{"compound": "Tl", "space_group": "P63/mmc", "system": "r2SCAN structure", "method": "LAK", "G/A (ballistic) across (0001) [×10¹⁵ S/m²]": 0.785, "G/A (ballistic) across (10-10) [×10¹⁵ S/m²]": 0.593, "G/A (ballistic) across (11-20) [×10¹⁵ S/m²]": 0.562, "G/A (ballistic) across (10-11) [×10¹⁵ S/m²]": 0.648}